| Crystal | Space group | System | Theory | Spectral responsivity Rλ at λ = 222 nm [mA/W] | Solar photocurrent density Jph as log10 of its value in nA/cm² | EQE at 222 nm [%] | Long-wavelength cutoff at 50% of peak response [nm] |
|---|---|---|---|---|---|---|---|
| MgO3Zn2 | Imm2 | thickness: 300, lifetime: 1 | a device simulation on DFT inputs | 156 | -6 | 87 | 254 |